Calculated properties

* α-aluminium oxide, point defect N$_\text{i}$, C1-symmetric defect with net charge 0: r²SCAN N-O bond distance at the defect site 1.328 Å, net μ$_{spin}$ 1 μB
* InGaZnO$_4$ (IGZO) [P2/m], (Al$_\text{Ga}$–N$_\text{O}$) defect complex, Ga and Zn arranged in rows, +2 charge state, slightly distorted from Cs to C1 symmetry: r²SCAN (remark: the defect has a further local mode, which wasn't calculated) N-O bond distance at the defect site 1.399 Å, average distance between the defect Al atom and 3 neighboring O atoms 1.779 Å, net μ$_{spin}$ 1 μB
* c-indium sesquioxide, (N$_\text{O}$–Zn$_\text{In}$) defect complex, C1-symmetric defect with net charge +1: r²SCAN N-O bond distance at the defect site 1.391 Å, net μ$_{spin}$ 1 μB
* monoclinic hafnium dioxide [P2$_1$/c], point defect N$_\text{i}$, net charge -1, oxygen site of coordination number 3, defect symmetry C1: HSE06 at r²SCAN's lattice (remark: the structure may be metastable in r2SCAN) N-O bond distance at the defect site 1.480 Å
* α-quartz SiO2 [P3221], Mg on Si's site next to N on O's site, charge +2, C1 symmetry: RPBE at r²SCAN's lattice d$_{min}$(N–O) at the defect 1.274 Å
* clean Rh(111) surface, N atom (bonded to O and N, and to Rh of the surface) of intact adsorbed N2O, 1.01 nm⁻² coverage: r²SCAN+rVV10 (remark: at best metastable, as a reacted form is lower) internuclear distance of the nitrogen-oxygen bond 1.20 Å, bonded N–N distance 1.35 Å, N–Rh bond length to the surface 1.96 Å, perpendicular height above the outermost heavy atom of the adsorbate-free substrate 1.9 Å
* HfZrO$_4$ (HZO) [Pc], (N$_\text{O}$–V$_\text{O}$) defect complex, C1-symmetry defect of charge +3 at a 3-fold coordinated oxygen site, polar orthorhombic structure with alternating (001) layers of hafnium and zirconium: HSE06 at r²SCAN's lattice N-O bond distance at the defect site 1.484 Å